First-principles data

| Formula | Space group | System | Theory | Remark | Result |
|---|---|---|---|---|---|
| OH-terminated m-HfO₂(1̄11) (terminal OH: 2.3 nm⁻², bridging OH: 2.3 nm⁻²) | - | Si atom (in C2H6ClSi; bonded to 2 C and Cl, and to O of the surface) of reacted SiMe2Cl2 (split into C2H6ClSi (on Hf and O) and Cl (on Hf)), coverage 0.76 × 10¹⁴ cm⁻² | r2SCAN on r2SCAN+rVV10 geometries | other products may be lower | Bader effective charge of silicon in the ground state 2.91 e; atoms-in-molecules (AIM) charge on Si with the core vacancy present and its charge counted 2.30 e; screening electrons gained by the adsorbate with the core hole (Bader count, which overstates charge transfer) 0.30 |
| 4H-SiC | P63mc | interstitial Pt, 4H polytype, charge 0 | DFT (r2SCAN) | - | net atomic charge from Bader analysis for one Si atom 2.5 Å from the center of the defect 2.72 e; net atomic charge from Bader analysis for one Si atom 2.6 Å from the center of the defect 2.70 e; net atomic charge from Bader analysis for one Si atom 2.8 Å from the center of the defect 2.72 e; net atomic charge from Bader analysis for one C atom 2.9 Å from the center of the defect -2.66 e; average partial charge from Bader analysis of 2 carbon atoms 3.1 Å away from the defect center -2.74 e; average partial charge from Bader analysis of 2 carbon atoms 3.2 Å away from the defect center -2.73 e |
| alpha-quartz silicon(IV) oxide | P3₂21 | N-Zr pair (NO–ZrSi), charge state +1 | DFT (r2SCAN) | - | net atomic charge from Bader analysis for one Si atom 4.1 Å from the center of the defect 3.22 e; net atomic charge from Bader analysis for one Si atom 4.3 Å from the center of the defect 3.23 e; net atomic charge from Bader analysis for one O atom 4.6 Å from the center of the defect -1.61 e; net atomic charge from Bader analysis for one O atom 5.5 Å from the center of the defect -1.61 e |
| rutile germanium(IV) oxide | P4₂/mnm | Ga-Si pair (GaGe–SiGe), charge -1, atom: Si with 6 O at 1.75 to 1.86 Å, part of the defect | DFT (r2SCAN) | - | ground-state partial charge on silicon from Bader analysis 3.25 e |
| zircon-type ZrSiO₄ | - | vacancy-H pair (Va_Zr–Hᵢ), charge state -3 | DFT (r2SCAN) | - | net atomic charge from Bader analysis for one Si atom 3.0 Å from the center of the defect 3.19 e; net atomic charge from Bader analysis for one O atom 3.1 Å from the center of the defect -1.45 e; net atomic charge from Bader analysis for one Zr atom 3.2 Å from the center of the defect 2.74 e; net atomic charge from Bader analysis for one Si atom 3.3 Å from the center of the defect 3.19 e; net atomic charge from Bader analysis for one O atom 3.6 Å from the center of the defect -1.49 e; net atomic charge from Bader analysis for one O atom 3.7 Å from the center of the defect -1.49 e |
| GaAs (gallium monoarsenide) | - | S-Si pair (SAs–SiAs), charge 0, atom: Si with 4 Ga at 2.37 to 2.39 Å, part of the defect | DFT (r2SCAN) | - | ground-state partial charge on silicon from Bader analysis -0.08 e |
| β-Si3N4(0001) with 6.0 OH and 6.0 NH per nm² | - | Si atom (bonded to 3 Cl and Si, and to O of the surface) of intact adsorbed Si2Cl6, coverage 0.67 per nm² | r2SCAN on r2SCAN+rVV10 geometries | the surface is metastable, as it has a lower form; partly dissociated, with a bond stretched by over 18%; a bond of the surface opens | Bader effective charge of silicon in the ground state 2.23 e; atoms-in-molecules (AIM) charge on Si with the core vacancy present and its charge counted 1.55 e; screening electrons gained by the adsorbate with the core hole (Bader count, which overstates charge transfer) 0.23 |
| adsorbate-free (111) surface of CoSi₂ with Si/Co/Si as its top three atomic layers | - | surface Si atom (bonded to 4 Co and 2 Si, and to Nb of the adsorbate; 1.6 Å below the adsorbate-free surface's top heavy atom) beside reacted NbCl5 (split into Cl3Nb (on Co and Si) and 2 × Cl (on Si)), coverage 0.91 × 10¹⁴ cm⁻² | r2SCAN on r2SCAN+rVV10 geometries | other products may be lower | Bader effective charge of silicon in the ground state 0.64 e; atoms-in-molecules (AIM) charge on Si with the core vacancy present and its charge counted -0.43 e |
| distorted form of the adsorbate-free c-TaN(100) surface | - | Si atom (bonded to 4 O, and to N of the surface) of intact adsorbed Si(OEt)4, coverage 0.65 × 10¹⁴ cm⁻² | r2SCAN on r2SCAN+rVV10 geometries | the thin slab distorts; the surface is metastable, as it has a lower form; the hole is probably overscreened in this small cell | atoms-in-molecules (AIM) charge on Si with the core vacancy present and its charge counted 3.00 e; screening electrons gained by the adsorbate with the core hole (Bader count, which overstates charge transfer) 0.77 |
| bare Ta(110) slab | - | Si atom (in SiH; bonded to H, and to 4 Ta of the surface) of reacted SiH4 (split into SiH (on Ta) and 3 × H (on Ta)), coverage 0.81 × 10¹⁴ cm⁻² | r2SCAN on r2SCAN+rVV10 geometries | other products may be lower | Bader effective charge of silicon in the ground state 0.01 e; atoms-in-molecules (AIM) charge on Si with the core vacancy present and its charge counted -0.58 e; screening electrons gained by the adsorbate with the core hole (Bader count, which overstates charge transfer) 1.24 |
| fluorinated wurtzite ZnO(10-10), with 11.9 F per nm² | - | Si atom (in Cl2HSi; bonded to H and 2 Cl, and to O of the surface) of reacted SiHCl3 (split into Cl2HSi (on O) and Cl (on Zn)), coverage 0.75 per nm² | r2SCAN on r2SCAN+rVV10 geometries | the surface is metastable, as it has a lower form; other products may be lower | Bader effective charge of silicon in the ground state 2.91 e; atoms-in-molecules (AIM) charge on Si with the core vacancy present and its charge counted 2.47 e; screening electrons gained by the adsorbate with the core hole (Bader count, which overstates charge transfer) 0.30 |
| adsorbate-free Ge(100) with buckled Ge-Ge dimers in a p(2×2) arrangement | - | Si atom (in Cl5Si2; bonded to 2 Cl and Si, and to Ge of the surface) of reacted Si2Cl6 (split into Cl5Si2 (on Ge) and Cl (on Ge)), coverage 0.78 × 10¹⁴ cm⁻² | r2SCAN on r2SCAN+rVV10 geometries | other products may be lower | Bader effective charge of silicon in the ground state 1.55 e; atoms-in-molecules (AIM) charge on Si with the core vacancy present and its charge counted 0.58 e; screening electrons gained by the adsorbate with the core hole (Bader count, which overstates charge transfer) 0.65 |
| fully H-covered Si(110) (one terminal H per top Si) | - | surface Si atom (bonded to 3 Si, and to O of the adsorbate; level with the adsorbate-free surface's top heavy atom) beside reacted HCOOH (turned into CH3O2 (with H from the slab, on Si)), coverage 0.80 × 10¹⁴ cm⁻² | r2SCAN on r2SCAN+rVV10 geometries | other products may be lower | Bader effective charge of silicon in the ground state 0.88 e; atoms-in-molecules (AIM) charge on Si with the core vacancy present and its charge counted -0.36 e |
| hydroxylated h-La₂O₃(0001) with 10.0 OH nm⁻² | - | Si atom (in SiH2; bonded to 2 H, and to 2 O of the surface) of reacted SiH2Cl2 (split into SiH2 (on O) and 2 × Cl (on La)), coverage 0.83 × 10¹⁴ cm⁻² | r2SCAN on r2SCAN+rVV10 geometries | one of several forms of this termination; the surface is metastable, as it has a lower form; other products may be lower | Bader effective charge of silicon in the ground state 2.91 e |
| clean Si₀.₅Ge₀.₅(100)-p(2×2) with buckled dimers | - | Si atom (in SiH3; bonded to 3 H, and to Ge of the surface) of reacted trisilylamine (split into SiH3 (on Ge) and H6NSi2 (on Si)), coverage 0.82 × 10¹⁴ cm⁻² | r2SCAN on r2SCAN+rVV10 geometries | one random arrangement of the alloy; other products may be lower | Bader effective charge of silicon in the ground state 2.08 e; atoms-in-molecules (AIM) charge on Si with the core vacancy present and its charge counted 1.07 e; screening electrons gained by the adsorbate with the core hole (Bader count, which overstates charge transfer) 0.74 |
| clean C54-TiSi₂(001) | - | Si atom (bonded to 2 Cl, and to 2 Si and 2 Ti of the surface) of intact adsorbed SiCl2, coverage 0.64 × 10¹⁴ cm⁻² | r2SCAN on r2SCAN+rVV10 geometries | the thin slab distorts; the surface is metastable, as it has a lower form; at best metastable, as a reacted form is lower | Bader effective charge of silicon in the ground state 0.68 e; atoms-in-molecules (AIM) charge on Si with the core vacancy present and its charge counted -0.51 e; screening electrons gained by the adsorbate with the core hole (Bader count, which overstates charge transfer) 1.78 |
| bare Co(0001) slab | - | Si atom (bonded to H and 3 N) of intact adsorbed SiH(NMe2)3, coverage 1.19 × 10¹⁴ cm⁻² | r2SCAN on r2SCAN+rVV10 geometries | at best metastable, as a reacted form is lower | Bader effective charge of silicon in the ground state 2.95 e; atoms-in-molecules (AIM) charge on Si with the core vacancy present and its charge counted 2.54 e; screening electrons gained by the adsorbate with the core hole (Bader count, which overstates charge transfer) 0.54 |
| bare Cu(111) | - | Si atom (in a molecule with no bond to the surface; bonded to C and 3 Cl) of intact adsorbed Si(nPr)Cl3, coverage 1.14 per nm² | r2SCAN on r2SCAN+rVV10 geometries | at best metastable, as a reacted form is lower | Bader effective charge of silicon in the ground state 2.83 e |